Computed values

| Formula | Space group | Theory | K0 [GPa] |
|---|---|---|---|
| hexagonal LiCaBi | No. 186 | PET-OMAD-S+D3(BJ) (machine-learned potential) | 27 |